Calculated properties

Compound, Case, Functional, Remark, Segregation energy from its most stable site in bulk Mo (negative if bound) (most stable site) [eV]
bcc Mo Σ13(431)[-111] symmetric tilt GB with N solute, solute concentration per unit boundary area: 0.99 nm⁻², PBEsol, the same calculation in r2SCAN missed its lab check, -1.65